First-principles data

At the HSE06 level, B3P3N8 in P-4 shows an energy of formation of -0.50 eV per atom.

At the PET-MAD, harmonic, on a structure that the potential relaxed and DFT didn't level, NiInGe in P4/nmm shows a lowest optical phonon at Γ (negative if imaginary) by a learned potential of 91 cm⁻¹, a highest phonon at Γ without the LO shift by a learned potential of 221 cm⁻¹, a lowest phonon among the waves that double the cell (negative if imaginary) by a learned potential of 53 cm⁻¹, a most imaginary phonon (negative, or 0 if there is none) by a learned potential of 0 cm⁻¹, a top of the phonon spectrum by a learned potential of 236 cm⁻¹ and a mean phonon frequency by a learned potential of 148 cm⁻¹.

At the r2SCAN level, MnGe2 in Pmmm shows a computed band gap of 0.00 eV.

According to r2SCAN, TiTe in P4/nmm has a computed band gap of 0.00 eV.

At the r2SCAN+U level, infinite-layer SrCuO2 in P4/mmm shows an energy of formation of -1.98 eV per atom.

According to PBEsol, Li7Sc8Cu8BeGa6Al in R3m has a volume of 14.6 Å³ per atom.

At the PET-MAD, harmonic, on a structure that the potential relaxed and DFT didn't level, HfW2O6 in P2_1/c shows a lowest optical phonon at Γ (negative if imaginary) by a learned potential of 32 cm⁻¹, a highest phonon at Γ without the LO shift by a learned potential of 777 cm⁻¹, a lowest phonon among the waves that double the cell (negative if imaginary) by a learned potential of 15 cm⁻¹, a most imaginary phonon (negative, or 0 if there is none) by a learned potential of 0 cm⁻¹, a top of the phonon spectrum by a learned potential of 789 cm⁻¹ and a mean phonon frequency by a learned potential of 366 cm⁻¹.

At the r2SCAN+rVV10 level, KTlBr4 in I4_1/a shows a bulk modulus of 15 GPa.

According to r2SCAN+U, Al2WO6 in Pbcn has a net moment of 0.00 μB per atom.

At the r2SCAN+rVV10 level, La2Th2Pu in R-3m shows a density of 10.11 g/cm³, a cohesive energy of 4.94 eV/atom and a states at Fermi level of 1.273 per eV per atom.

According to r2SCAN, SrScRhS4 in Pnma has a density of 4.33 g/cm³, an energy above competing phases of 42 meV/atom and a cohesive energy of 4.99 eV/atom.

According to r2SCAN, the (021) surface of Mg2SiO4 in Pbam has a surface energy of 1.29 J/m².